Compound	Space group	Theory	Remark	Heat of formation [eV atom⁻¹]
SrLaAg2Pb2	P-3m1	optPBE-vdW	-	-0.46
monoclinic AuP$_{2}$	P2$_{1}$/c, #14	r2SCAN+rVV10+SOC	doubtful: it includes the strain energy of another functional's geometry	-0.05
Sr4IrAu	P4/mmm	DFT-LDA	-	-0.37
rhombohedral BaSb$_{2}$As$_{2}$O$_{11}$	R$\bar{3}$m, #166	MS0	-	-1.64
orthorhombic Zn$_{2}$Si	Immm, #71	GGA-PBEsol	-	0.20
rhombohedral CsCP	R3m, #160	DFT-LDA	-	0.67
orthorhombic Ba$_{2}$In$_{6}$BiSb	Amm2, #38	PET-OMat-S (machine-learned potential)	doubtful: it relaxed to a cell whose proportions differ from the given one's by over 8%	-0.34
AgSn2As3	Cc	optB88-vdW	doubtful: it includes the strain energy of another functional's geometry	0.02
TaNi2Al	Fm-3m	DFT-LDA	-	-0.48
orthorhombic TaCuGaAl	Pmmm, #47	r²SCAN	-	-0.25
trigonal BaMg$_{2}$AsSb	P3m1, #156	vdW-DF	-	-0.97
cubic MgIrAgIn	F$\bar{4}$3m, #216	AM05	-	-0.18